Computed values

- In4AsP3 (P-43m), interstitial F, an ordered alloy: HSE06 d$_{NN}$(F–P) at q = +1 1.70 angstrom, d$_{NN}$(F–In) at q = -1 2.38 angstrom